Relaxed structures from a DFT study of Mg on C's site next to N on C's site in C (Fd-3m)

They can include metastable forms and reference structures, such as a clean host or a free molecule. Learned potentials proposed many of the starting structures, and made any amorphous part.

A periodic cell (C254MgN, charge +1, net moment 2 μB), relaxed in r2SCAN:
256
Lattice="-7.1195 7.1195 7.1195 7.1195 -7.1195 7.1195 7.1195 7.1195 -7.1195" pbc="T T T"
C 6.225 6.229 -6.226
C 7.113 5.344 -5.34
C 5.337 7.12 -5.337
C 6.226 4.451 -4.45
C 4.448 6.23 -4.448
C 3.561 3.561 -3.559
C 7.115 3.561 -3.561
C 5.338 5.341 -3.56
C 3.561 7.123 -3.56
C 2.675 2.673 -2.668
C 4.45 4.451 -2.67
C 8.005 4.452 -2.675
C 2.676 6.239 -2.669
C 6.228 6.231 -2.672
C 4.449 8.012 -2.672
C 3.561 1.782 -1.78
C 7.116 1.78 -1.781
C 10.656 1.767 -1.755
C 1.793 3.566 -1.773
C 5.339 3.558 -1.784
C 8.9 3.562 -1.786
C 3.562 5.345 -1.779
C 7.118 5.338 -1.784
C 1.781 7.124 -1.781
C 5.339 7.121 -1.782
C 3.558 8.901 -1.784
C 2.673 0.894 -0.889
C 6.227 0.891 -0.891
C 9.758 0.885 -0.86
C 0.924 2.675 -0.855
C 4.451 2.671 -0.89
C 8.008 2.667 -0.893
C 6.229 4.443 -0.899
C 2.677 4.456 -0.885
C 0.893 6.239 -0.886
C 4.452 6.232 -0.891
C 2.667 8.014 -0.894
C -0.001 0.001 0.003
C 3.559 0.006 -0.004
C 7.114 0.001 0.002
C 10.672 -0.007 0.014
C 1.795 1.782 0.016
C 5.339 1.781 -0.001
C 8.885 1.779 0.013
C 0.006 3.566 0.014
C 3.563 3.561 0.003
C 7.12 3.557 -0.005
C 1.782 5.344 0.003
C 5.34 5.327 -0.014
C -0.001 7.124 0.002
C 3.557 7.126 0.001
C 1.761 8.904 -0.018
C 2.663 -0.879 0.883
C 6.224 -0.886 0.887
C 9.783 -0.895 0.898
C 0.89 0.894 0.894
C 4.449 0.893 0.889
C 8 0.889 0.897
C 11.566 0.888 0.896
C -0.889 2.673 0.896
C 2.678 2.672 0.899
C 6.229 2.669 0.888
C 9.787 2.667 0.892
C 4.452 4.448 0.889
C 8.013 4.442 0.884
C 0.894 4.456 0.898
C -0.89 6.239 0.897
C 2.672 6.235 0.893
C 6.234 6.199 0.859
C 0.885 8.014 0.887
C 4.454 8.024 0.886
C 2.633 9.798 0.854
C 0.878 11.576 0.883
C 3.514 8.937 1.735
C 3.549 -1.76 1.77
C 10.678 -1.783 1.784
C 1.775 0.006 1.78
C 5.337 0.004 1.778
C 8.894 -0.001 1.783
C -0.001 1.782 1.782
C 3.563 1.782 1.783
C 7.115 1.78 1.782
C 10.678 1.779 1.782
C -1.78 3.561 1.782
C 1.782 3.561 1.784
C 5.34 3.558 1.779
C 8.901 3.556 1.779
C 0 5.345 1.783
C 3.56 5.339 1.781
C 7.126 5.326 1.773
C -1.78 7.123 1.782
C 1.78 7.126 1.778
C 5.352 7.095 1.758
C -0.005 8.901 1.778
C -1.783 10.676 1.783
C 1.76 10.689 1.77
C 6.215 -2.666 2.675
C 9.791 -2.668 2.672
C 2.633 -2.633 2.661
C 0.879 -0.88 2.669
C 4.445 -0.881 2.666
C 8.006 -0.889 2.673
C -0.893 0.892 2.671
C 2.668 0.893 2.67
C 6.227 0.892 2.67
C 9.787 0.89 2.671
C -2.669 2.669 2.67
C 0.889 2.671 2.671
C 4.45 2.669 2.671
C 8.008 2.668 2.669
C 2.668 4.448 2.672
C 6.231 4.444 2.667
C -0.891 4.451 2.671
C -2.669 6.23 2.669
C 0.888 6.232 2.673
C 4.452 6.22 2.672
C -0.892 8.012 2.67
C 2.666 8.024 2.675
C -2.67 9.788 2.671
C 0.881 9.794 2.666
C 3.514 -3.515 3.522
C 7.144 -3.538 3.573
C 1.761 -1.762 3.555
C 5.337 -1.771 3.558
C 8.911 -1.766 3.561
C -0.006 0.005 3.559
C 3.558 0.004 3.558
C 7.118 0.002 3.56
C -1.781 1.781 3.559
C 1.778 1.781 3.56
C 5.338 1.781 3.559
C 8.898 1.78 3.559
C -3.557 3.556 3.558
C -0.004 3.558 3.56
C 3.558 3.558 3.561
C 7.119 3.557 3.558
C -1.781 5.341 3.559
C 1.765 5.327 3.561
C 5.339 5.333 3.56
C -3.558 7.12 3.558
C -0.003 7.121 3.56
C 3.537 7.095 3.573
C -1.781 8.9 3.559
C 1.771 8.901 3.558
C 4.454 -2.666 4.436
C 2.667 -0.886 4.445
C 0.888 0.891 4.448
C 4.449 0.892 4.447
C 8.008 0.892 4.449
C -0.893 2.669 4.448
C 2.667 2.669 4.45
C 6.227 2.669 4.447
C 9.788 2.67 4.446
C 8.01 4.446 4.446
C -2.671 4.451 4.446
C -4.447 6.229 4.446
C -0.893 6.231 4.448
C 6.228 6.218 4.449
C -2.669 8.012 4.447
C -0.892 9.789 4.447
C 2.666 9.784 4.436
C 8.039 -2.639 4.455
C 6.23 -0.884 4.451
C 0.88 4.443 4.45
C 4.446 4.444 4.452
C 2.638 6.199 4.455
C 0.883 8.008 4.451
C 6.412 -4.283 4.633
C 4.282 7.827 4.633
C 3.557 -1.781 5.334
C 7.125 -1.766 5.345
C 1.781 0.001 5.335
C 5.339 0.002 5.338
C -0.002 1.78 5.337
C 3.561 1.78 5.336
C 7.114 1.781 5.335
C -1.782 3.561 5.335
C 1.774 3.557 5.34
C 5.337 3.557 5.339
C 8.895 3.56 5.334
C -3.561 5.344 5.334
C -0.005 5.338 5.339
C 3.552 5.326 5.347
C 7.118 5.337 5.339
C -5.337 7.12 5.339
C -1.782 7.125 5.335
C 1.766 7.114 5.345
C 7.151 -5.328 5.372
C 5.352 -3.538 5.365
C 5.327 7.087 5.372
C 6.228 -6.228 6.242
C 4.452 -4.452 6.239
C 2.672 -2.673 6.225
C 0.893 -0.894 6.221
C 4.452 -0.889 6.227
C -0.889 0.889 6.224
C 2.676 0.889 6.221
C 6.228 0.892 6.229
C -2.675 2.674 6.221
C 0.887 2.667 6.228
C 4.448 2.668 6.229
C 7.999 2.671 6.219
C 2.663 4.442 6.234
C 6.225 4.446 6.23
C -4.457 4.456 6.219
C -0.895 4.452 6.225
C -2.672 6.24 6.219
C 0.88 6.226 6.234
C 6.234 -2.639 6.26
C 4.444 6.195 6.264
C 5.339 -5.34 7.126
C 3.56 -3.56 7.12
C 1.782 -1.783 7.115
C 5.34 -1.766 7.132
C 0.005 -0.006 7.106
C 3.562 -0.001 7.114
C -1.783 1.782 7.111
C 1.792 1.779 7.106
C 5.338 1.78 7.118
C -3.571 3.57 7.1
C -0.007 3.562 7.121
C 3.558 3.556 7.122
C 7.113 3.56 7.115
C -5.345 5.345 7.115
C 1.774 5.337 7.122
C 5.336 5.324 7.135
C -1.785 5.357 7.102
C 4.452 -2.668 8.012
C 2.677 -0.895 8.003
C 0.92 0.885 7.978
C 4.45 0.89 8.008
C -0.905 2.665 8.006
C 2.671 2.667 8.008
C 6.226 2.67 8.008
C 0.884 4.447 8.012
C 4.447 4.441 8.018
C -2.68 4.486 7.973
C 3.563 -1.783 8.898
C 1.793 -0.007 8.893
C 0.024 1.767 8.877
C 3.561 1.779 8.898
C -1.818 3.605 8.854
C 1.78 3.559 8.9
C -0.007 5.338 8.898
C -0.708 0.707 9.623
N -2.837 2.837 9.622
C 2.678 -2.679 9.788
C 0.924 -0.925 9.785
C 2.675 0.888 9.787
C 0.899 2.667 9.792
C 1.795 -1.796 10.677
C 0.032 -0.032 10.668
Mg -1.801 1.8 10.659
C 1.786 1.779 10.68
C 0.901 0.891 11.568
C 0.886 -0.887 13.346

A periodic cell (C254MgN, net moment 1 μB), relaxed in r2SCAN:
256
Lattice="-7.1195 7.1195 7.1195 7.1195 -7.1195 7.1195 7.1195 7.1195 -7.1195" pbc="T T T"
C 7.119 7.119 -7.12
C 6.23 6.23 -6.231
C 7.12 5.342 -5.339
C 5.343 7.118 -5.344
C 4.458 6.228 -4.459
C 6.231 4.453 -4.449
C 6.229 8.007 -4.449
C 4.446 9.78 -4.446
C 5.344 5.339 -3.563
C 5.339 8.894 -3.556
C 3.556 10.675 -3.557
C 7.121 3.575 -3.544
C 6.231 2.67 -2.666
C 9.794 2.674 -2.661
C 4.458 4.443 -2.676
C 8.01 4.458 -2.661
C 6.232 6.229 -2.67
C 4.452 8.004 -2.671
C 7.12 1.78 -1.777
C 10.683 1.781 -1.776
C 1.788 3.541 -1.789
C 5.344 3.556 -1.78
C 8.9 3.563 -1.775
C 3.576 5.33 -1.789
C 7.121 5.343 -1.776
C 5.342 7.117 -1.78
C 3.555 8.893 -1.781
N 1.061 6.06 -1.059
C 6.23 0.888 -0.889
C 9.789 0.89 -0.888
C 0.892 2.662 -0.892
C 4.458 2.66 -0.891
C 8.009 2.67 -0.888
C 2.703 4.413 -0.896
C 6.232 4.449 -0.89
C 4.456 6.225 -0.894
C 2.669 7.996 -0.885
C 6.231 8.006 -0.888
C 4.449 9.786 -0.886
C 3.56 -0.001 0
C 7.119 -0.001 0
C 10.679 0 -0.001
C 1.78 1.776 -0.001
C 5.343 1.775 -0.001
C 8.895 1.776 0.001
C 12.459 1.778 0.001
C 3.575 3.542 -0.004
C 10.665 3.545 0.005
C 0 3.552 0
C 7.12 3.559 0
C 1.819 5.295 -0.036
C 5.342 5.339 -0.002
Mg 0.03 7.103 -0.016
C 3.565 7.118 -0.001
C 1.797 8.926 0.011
C 2.67 -0.889 0.89
C 6.23 -0.889 0.889
C 0.888 0.888 0.888
C 4.449 0.889 0.889
C 8.007 0.888 0.888
C 11.569 0.888 0.889
C -0.893 2.664 0.893
C 2.671 2.665 0.887
C 6.229 2.67 0.888
C 9.781 2.66 0.89
C 0.88 4.445 0.884
C 4.452 4.448 0.885
C 8.008 4.449 0.889
C 2.669 6.234 0.877
C 6.231 6.231 0.887
C 4.453 8.011 0.892
C 2.698 9.82 0.893
C 0.891 11.575 0.891
C -1.036 6.073 1.063
C 1.063 8.199 1.079
C 3.564 -1.776 1.781
C 1.776 0.001 1.776
C 5.34 0 1.778
C 8.899 -0.001 1.776
C -0.001 1.777 1.78
C 3.557 1.779 1.776
C 7.118 1.78 1.777
C 10.676 1.775 1.78
C -1.786 3.545 1.788
C 1.779 3.56 1.775
C 5.339 3.563 1.775
C 8.896 3.555 1.78
C -0.03 5.303 1.82
C 3.555 5.338 1.774
C 7.118 5.345 1.774
C -1.808 7.093 1.814
C 1.797 7.13 1.806
C 5.34 7.12 1.779
C 0.007 8.929 1.81
C 3.571 8.905 1.786
C -1.779 10.681 1.778
C 1.784 10.693 1.787
C 2.674 -2.662 2.675
C 0.89 -0.889 2.67
C 4.451 -0.886 2.67
C 8.011 -0.893 2.662
C 2.661 0.889 2.661
C 6.227 0.893 2.664
C 9.79 0.886 2.666
C 0.886 2.666 2.671
C 4.446 2.673 2.662
C 8.005 2.67 2.667
C -0.889 4.411 2.708
C 9.782 4.445 2.673
C 2.665 4.451 2.666
C 6.229 4.461 2.657
C -2.701 6.23 2.704
C 0.882 6.225 2.681
C 4.449 6.233 2.667
C -0.892 8.004 2.68
C 2.698 8.012 2.701
C -2.667 9.785 2.666
C 0.891 9.822 2.703
C 8.907 -1.789 3.541
C 3.546 0.004 3.545
C 10.695 -0.004 3.542
C 5.333 1.788 3.546
C 7.114 3.58 3.539
C 3.564 -3.556 3.564
C 1.781 -1.776 3.564
C 5.346 -1.78 3.563
C 0 0 3.56
C 7.12 0 3.552
C 1.777 1.78 3.556
C 8.899 1.775 3.56
C -0.005 3.539 3.58
C 3.556 3.562 3.556
C -1.787 5.331 3.575
C 1.777 5.339 3.562
C 5.337 5.344 3.554
C 8.895 5.34 3.562
C -3.577 7.114 3.577
C -0.002 7.118 3.566
C 3.572 7.121 3.573
C -1.779 8.897 3.562
C 1.784 8.906 3.574
C -3.556 10.674 3.555
C 8.015 -2.704 4.416
C 2.669 -0.887 4.45
C 6.24 -0.88 4.449
C 9.823 -0.897 4.414
C 4.423 0.89 4.42
C 7.999 0.883 4.445
C 2.663 2.673 4.446
C 6.231 2.708 4.412
C 4.445 4.458 4.444
C 8.006 4.454 4.446
C 6.228 6.231 4.448
C -4.445 9.779 4.444
C 4.455 -2.666 4.454
C 0.889 0.889 4.45
C -0.89 2.657 4.462
C 9.785 2.666 4.452
C -2.675 4.444 4.458
C 0.886 4.445 4.455
C -4.46 6.229 4.459
C -0.893 6.225 4.456
C 2.67 6.231 4.453
C -2.672 8.005 4.454
C 0.89 8.01 4.456
C 4.457 8.01 4.457
C 5.346 -3.557 5.34
C 3.563 -1.776 5.344
C 7.154 -1.82 5.3
C 1.78 0.001 5.34
C 5.318 0.028 5.317
C 8.938 -0.037 5.296
C -0.001 1.773 5.345
C 3.549 1.786 5.334
C 7.089 1.819 5.303
C -1.782 3.553 5.344
C 1.776 3.562 5.34
C 5.332 3.575 5.331
C 8.896 3.562 5.34
C -3.564 5.339 5.344
C -0.002 5.338 5.342
C 3.556 5.344 5.339
C 7.117 5.342 5.338
C -5.345 7.117 5.344
C -1.781 7.117 5.342
C 1.779 7.12 5.342
C 5.342 7.12 5.342
C -3.557 8.893 5.34
C 6.083 1.063 6.073
C 6.23 -6.231 6.231
C 4.451 -4.451 6.233
C 2.669 -2.67 6.233
C 6.24 -2.671 6.24
C 0.89 -0.889 6.231
C 4.451 -0.884 6.236
C 2.667 0.891 6.228
C 0.889 2.668 6.23
C 4.418 2.703 6.23
C 8.002 2.681 6.225
C -0.891 4.447 6.232
C -4.45 4.453 6.231
C 2.66 4.459 6.23
C 6.226 4.456 6.226
C -2.67 6.229 6.231
C 0.887 6.23 6.231
C 4.449 6.231 6.229
C 8.007 6.231 6.231
C -4.45 8.006 6.23
C 1.78 -1.78 7.121
C 5.318 -1.803 7.148
C 0 -0.001 7.119
C 3.56 0 7.12
C -1.779 1.778 7.12
C 1.779 1.779 7.118
C 5.311 1.813 7.094
C -3.548 3.573 7.121
C -0.001 3.558 7.119
C 3.543 3.577 7.115
C 7.118 3.566 7.119
C -5.34 5.341 7.121
C -1.777 5.342 7.12
C 1.775 5.344 7.118
C 5.339 5.342 7.118
C 4.423 -2.7 8.01
C 2.667 -0.892 8.011
C 0.89 0.888 8.008
C 4.448 0.886 8.006
C -0.889 2.669 8.009
C 2.668 2.67 8.006
C 6.227 2.679 8.004
C 0.889 4.449 8.007
C -2.662 4.457 8.01
C 4.447 4.453 8.006
C 2.669 6.23 8.007
C 3.549 -1.786 8.906
C 1.779 -0.002 8.899
C 0.001 1.775 8.895
C 3.561 1.776 8.896
C -1.777 3.562 8.899
C 1.78 3.555 8.894
C 0.001 5.338 8.896
C 3.563 5.339 8.894
C 0.889 -0.889 9.788
C -0.889 0.889 9.789
C 2.668 0.886 9.79
C -2.663 2.674 9.794
C 0.89 2.66 9.78
C -0.887 4.448 9.786
C 2.675 4.443 9.779
C -0.001 -0.001 10.678
C -1.777 1.779 10.682
C 1.78 1.774 10.675
C 0.003 3.543 10.663
C 0.889 0.887 11.569
C -0.887 2.666 11.568
C 0.001 1.776 12.458

A periodic cell (C254MgN, charge -1), relaxed in r2SCAN:
256
Lattice="-7.1195 7.1195 7.1195 7.1195 -7.1195 7.1195 7.1195 7.1195 -7.1195" pbc="T T T"
C 7.115 5.34 -5.341
C 4.449 6.23 -4.45
C 8.005 6.231 -4.453
C 6.228 8.01 -4.452
C 3.559 3.561 -3.56
C 5.339 5.335 -3.565
C 3.562 7.125 -3.559
C 7.118 7.116 -3.565
C 10.647 3.527 -3.528
C 2.67 2.673 -2.669
C 6.226 2.67 -2.67
C 4.449 4.449 -2.67
C 8.006 4.446 -2.67
C 2.675 6.234 -2.666
C 6.227 6.219 -2.681
C 4.452 8.01 -2.671
C 9.753 2.674 -2.636
C 3.557 1.785 -1.784
C 7.113 1.78 -1.776
C 10.671 1.774 -1.767
C 1.795 3.565 -1.763
C 5.338 3.56 -1.78
C 8.879 3.555 -1.761
C 3.562 5.34 -1.777
C 7.119 5.336 -1.785
C 1.782 7.124 -1.776
C 5.343 7.101 -1.799
C 3.559 8.905 -1.777
C 2.663 0.899 -0.895
C 6.225 0.893 -0.891
C 9.784 0.887 -0.883
C 13.344 0.889 -0.888
C 0.889 2.673 -0.888
C 4.448 2.672 -0.89
C 7.996 2.671 -0.879
C 11.565 2.669 -0.887
C 2.678 4.449 -0.88
C 6.228 4.449 -0.89
C 9.786 4.447 -0.887
C 0.892 6.234 -0.883
C 4.451 6.227 -0.892
C 8.011 6.223 -0.894
C 2.672 8.013 -0.886
C 6.224 7.976 -0.925
C 2.636 11.573 -0.922
C 3.55 0.017 -0.008
C 10.677 -0.003 0.004
C 14.232 0.004 -0.001
C 1.774 1.785 -0.001
C 5.337 1.783 0
C 8.893 1.779 0.004
C 12.456 1.78 0.001
C -0.002 3.561 0.001
C 3.563 3.562 0.005
C 7.112 3.559 0.005
C 10.677 3.559 0.001
C 1.782 5.34 0.004
C 5.339 5.339 0
C 8.901 5.336 0
C 0 7.125 0.004
C 3.562 7.12 0.004
C 7.124 7.107 -0.007
C 1.781 8.905 0.001
C 3.522 10.713 -0.036
C 1.762 12.467 -0.008
C 2.636 -0.857 0.886
C 6.221 -0.889 0.901
C 9.791 -0.887 0.893
C 13.345 -0.89 0.89
C 0.88 0.899 0.889
C 4.446 0.897 0.888
C 8.008 0.892 0.894
C 11.568 0.891 0.891
C 2.668 2.672 0.89
C 6.226 2.672 0.892
C 9.787 2.67 0.891
C 0.888 4.449 0.891
C 4.45 4.449 0.892
C 8.007 4.449 0.891
C -0.892 6.23 0.891
C 2.666 6.227 0.893
C 6.229 6.226 0.888
C 0.887 8.01 0.894
C 4.451 8.006 0.893
C -0.893 9.792 0.892
C 2.668 9.796 0.901
C 0.882 11.571 0.888
C 3.522 -1.743 1.746
C 10.679 -1.779 1.781
C 7.15 -1.75 1.813
C 1.763 0.016 1.777
C 5.338 0.006 1.78
C 8.917 0.019 1.785
C 12.457 0.001 1.78
C -0.006 1.784 1.778
C 3.558 1.783 1.779
C 7.117 1.782 1.781
C 10.683 1.786 1.781
C 1.778 3.56 1.78
C 5.338 3.561 1.78
C 8.897 3.56 1.779
C -0.007 5.335 1.781
C 3.558 5.339 1.781
C 7.118 5.339 1.779
C 1.759 7.101 1.785
C 5.338 7.119 1.78
C -0.003 8.9 1.781
C 3.528 8.868 1.813
C 1.773 10.679 1.78
C 9.791 -2.667 2.671
C 4.459 -0.889 2.663
C 8.042 -0.855 2.666
C 2.667 0.893 2.667
C 6.231 0.895 2.673
C 9.799 0.902 2.669
C -2.669 2.672 2.668
C 0.888 2.67 2.668
C 4.45 2.672 2.668
C 8.008 2.672 2.67
C -0.894 4.448 2.668
C 2.668 4.449 2.669
C 6.227 4.45 2.668
C 9.788 4.45 2.668
C 0.877 6.219 2.669
C 4.446 6.226 2.671
C 8.009 6.228 2.667
C -0.893 8.01 2.67
C 2.633 7.976 2.666
C 6.223 8.009 2.665
C 0.883 9.786 2.673
C -0.893 11.567 2.668
C 2.668 11.558 2.663
C 6.386 -2.505 2.828
C 4.284 9.632 2.828
C 7.145 -3.53 3.587
C 1.781 -1.781 3.554
C 8.91 -1.773 3.566
C 5.371 -1.749 3.592
C 3.559 -0.003 3.554
C 7.125 0.014 3.567
C -1.78 1.781 3.558
C 1.782 1.78 3.555
C 5.339 1.782 3.559
C 8.901 1.785 3.56
C -0.002 3.559 3.558
C 3.563 3.559 3.554
C 7.114 3.561 3.556
C -1.783 5.34 3.557
C 1.773 5.336 3.561
C 5.337 5.339 3.559
C 8.894 5.341 3.554
C -0.007 7.116 3.56
C 3.551 7.107 3.566
C 7.113 7.122 3.555
C -1.783 8.903 3.556
C 1.764 8.892 3.567
C 5.308 8.873 3.587
C -0.003 10.678 3.559
C 2.672 -0.894 4.446
C 0.892 0.886 4.442
C 4.452 0.892 4.45
C -0.889 2.667 4.445
C 2.679 2.671 4.438
C 6.228 2.672 4.45
C 9.787 2.673 4.447
C 0.888 4.446 4.448
C 4.449 4.449 4.449
C -2.673 4.452 4.443
C 7.999 4.451 4.441
C -0.895 6.231 4.447
C -2.672 8.018 4.441
C 6.223 -4.445 4.45
C 4.451 -2.673 4.453
C 8.038 -2.673 4.48
C 6.224 -0.855 4.484
C 8.012 0.898 4.454
C 2.664 6.223 4.453
C 6.225 6.228 4.45
C 0.88 8.006 4.454
C 4.451 7.979 4.48
C 7.113 -5.335 5.337
C 5.338 -3.559 5.341
C 3.562 -1.783 5.339
C 1.782 -0.004 5.335
C 0.006 1.773 5.326
C 3.562 1.779 5.335
C 7.118 1.785 5.343
C -1.781 3.56 5.334
C 1.797 3.555 5.321
C 5.338 3.56 5.339
C 8.882 3.563 5.324
C -3.569 5.348 5.323
C -0.007 5.339 5.343
C 3.558 5.336 5.343
C 7.113 5.341 5.336
C -1.785 7.135 5.324
C 1.774 7.116 5.343
C 7.124 -1.773 5.352
C 5.343 0.019 5.358
C 5.333 7.103 5.357
C 6.229 -2.667 6.233
C 4.451 -0.887 6.233
C 2.675 0.887 6.225
C 6.227 0.902 6.241
C -2.66 2.677 6.229
C 0.922 2.674 6.195
C 4.449 2.67 6.229
C 8.005 2.673 6.229
C -0.898 4.439 6.229
C 2.671 4.447 6.227
C 6.226 4.45 6.23
C 0.885 6.226 6.234
C 4.449 6.22 6.239
C 7.999 6.235 6.224
C -2.675 6.262 6.197
C 5.339 -1.779 7.121
C 3.562 -0.003 7.119
C -1.749 1.748 7.089
C 1.791 1.774 7.112
C 5.339 1.786 7.125
C 0.03 3.527 7.089
C 3.559 3.559 7.119
C 7.115 3.561 7.119
C 1.778 5.336 7.123
C 5.336 5.335 7.124
C -1.815 5.376 7.083
C -0.007 7.117 7.121
C -0.734 2.512 7.845
N -2.841 4.619 7.84
C 6.227 -4.448 8.01
C 4.45 -2.672 8.01
C 2.678 -0.899 8.01
C 0.919 0.86 8.013
C 4.449 0.891 8.01
C 2.672 2.669 8.007
C 0.892 4.447 8.012
C 4.449 4.448 8.012
C 5.338 -3.56 8.899
C 3.563 -1.784 8.897
C 1.795 -0.017 8.894
C 5.338 0.001 8.899
C 0.025 1.753 8.869
C 3.559 1.78 8.898
Mg -1.797 3.576 8.884
C 1.779 3.56 8.899
C 5.337 3.56 8.9
C 4.448 -0.89 9.787
C 2.67 0.889 9.786
C 0.889 2.675 9.785
C 4.448 2.671 9.788
C 3.558 -3.558 10.676
C 3.557 0.004 10.674
C 1.776 1.784 10.675
C 2.663 -0.884 11.56
C 0.883 0.895 11.564
C 1.773 0.006 12.454
